First-principles data

1. OH-terminated α-cristobalite SiO$_2$(101) with 4.9 single Si-OH groups per nm², band of the rock of CH3 bonded to C (mixed with the rock of CH2 bonded to C and O; the 3rd highest in wavenumber of 3 such; 3 modes per cell) at the reacting site after the step O-H* + Hf(OEt)4 → O-Hf(OEt)3* + EtOH, in-plane cell area of 1.6 nm²: DFT-PBEsol (remark: not checked against measurements; the product may have lower forms; rough, from few k-points) infrared intensity (per cell, summed over both in-plane directions) 1.9 km/mol